r²SCAN+rVV10 gives the (11-20) surface of YAgOSe (space group R-3m) (9.9 Å film) an ionization potential of 5.18 eV.
DFT-r2SCAN predicts that a neutral Mg-on-Rh antisite in Mg3Rh2NiIn3 (space group P-62m) (27-atom cell, from the pure elements) has an E_f of 1.10 eV.
DFT-r2SCAN predicts that the Fᵢ (q = 0) defect in Ga₂In₂PAs₃ (space group Pm) (pure-element reservoirs, 32-atom supercell) has an E_f of -2.12 eV.
WC gives the (100) surface of Zr2Co2Sn (space group Cmmm) (7.7 Å film) (remark: doubtful: it includes the strain energy of another functional's geometry) a surface energy per unit area of 1.91 J/m².
HISS predicts that a (101)-oriented surface of Al₂CoRu₂ (space group I4/mmm) (d_slab = 9.0 Å) has a magnetic moment of 0.63 μ_B/atom.
DFT-PBEsol gives AuPdCa₂ (space group P2₁/m) a density of states within about 0.2 eV of the Fermi energy of 0.375 states/eV per atom.
DFT-HSE06 gives the (010) surface of Sc3CoAg2 (space group Cmmm) (20.5 Å film) (remark: doubtful: it includes the strain energy of another functional's geometry) a surface energy per unit area of 1.38 J/m².
DFT-HSE06 gives a (112̄0)-oriented surface of AuV₄C₂S (space group P6̄m2) (d_slab = 4.5 Å) (remark: doubtful: it includes the strain energy of another functional's geometry) a surface energy per unit area of 2.12 J/m².
DFT-r2SCAN predicts that the (100) surface of CsLiCu2Br4 (space group I222) (9.8 Å film) has an EA of 2.57 eV.
vdW-DF3-opt2 gives a (110)-oriented surface of ZnCo₂Si (space group Fm3̄m) (d_slab = 3.9 Å) a workfunction of 5.05 eV.
PET-OMAD-S (machine-learned potential) predicts that Pt₄Y₂Sr₃ (space group C2/m) has a θD from elastic constants of 179.2 K.
DFT-PBEsol predicts that GaCo₂Ge (space group Fm3̄m) has a density of states within about 0.4 eV of the Fermi energy of 0.549 states/eV per atom, a DOS spin polarization near EF of 7.57 % and a maximum site-projected spin moment of 0.608 Bohr magnetons.
DFT-PBEsol gives a (101̄0)-oriented surface of Sn₂Al₃RhY₃ (space group P6̄2m) (d_slab = 12.4 Å) a computed band-gap energy of 0.00 eV.
HISS predicts that Ni₈PtCo₂ (space group C2/m) has a computed band-gap energy of 0.00 eV.
SCAN+rVV10 gives TaHf₃S₄Se₄ (space group Cm) a density of states within about 0.4 eV of the Fermi energy of 0.265 states/eV per atom.
PET-MAD-S 1.6 (machine-learned potential) predicts that a (112̄0)-oriented surface of Zn₃CdS₂Te₂ (space group P3m1) (d_slab = 10.3 Å) has a surface energy per unit area of 0.29 J/m².
DFT (LDA) gives a (010)-oriented surface of CuAuRb₂Te₂ (space group C2/m) (d_slab = 8.1 Å) (remark: doubtful: the gap is so narrow that the bands may be crossed or inverted) a computed band-gap energy of 0.06 eV.
vdW-DF2 predicts that Ni₂Co₅ (space group C2/m) (remark: doubtful: it includes the strain energy of another functional's geometry) has a formation energy per atom of 0.05 eV atom⁻¹.
DFT-r2SCAN gives a (110)-oriented surface of Ag₅Au (space group P4/mmm) (d_slab = 4.1 Å) a nearest-neighbor distance averaged over all atoms of 2.833 angstrom, a distance between the top and bottom atomic planes of the slab of 2.033 angstrom and a shortest nearest-neighbor distance of 2.804 angstrom.
DFT-HSE06 predicts that V substituting for Zr in ZrSnS4 (space group P21) (1 in 4) has a computed maximum gap around the Fermi energy of 1.170 eV, a computed E_gap (HOMO-LUMO) of 1.170 eV, a total spin magnetic moment of the cell of 1 Bohr magnetons and a maximum site-projected spin moment of 1.212 Bohr magnetons.
DFT-HSE06 predicts that a (100)-oriented surface of InTi (space group Pmma) (d_slab = 9.7 Å) has a computed band-gap energy of 0.00 eV.
DFT-HSE06 predicts that Au₂Pd₃Ca (space group P6/mmm) has a density of states within about 0.4 eV of the Fermi energy of 0.344 states/eV per atom.
DFT-r2SCAN gives InY₄Se₃ (space group I4/mmm) an elastic stiffness constant C33 of 168.5 GPa, an elastic stiffness constant C44 of 28.97 GPa, a Hill-averaged Poisson ratio of 0.247, an isotropic aggregate VP of 4.729 km/s, a speed of sound (shear waves, polycrystal) of 2.740 km/s and a θD from elastic constants of 307.3 K.
DFT-r2SCAN predicts that TaHf₂Si₂ (space group P4/mbm) has an a of 6.802 angstrom, a c-axis lattice parameter of 3.694 angstrom, a ρ_calc of 11.54 g/cc, a nearest-neighbor distance averaged over all atoms of 2.569 angstrom and a shortest nearest-neighbor distance of 2.415 angstrom.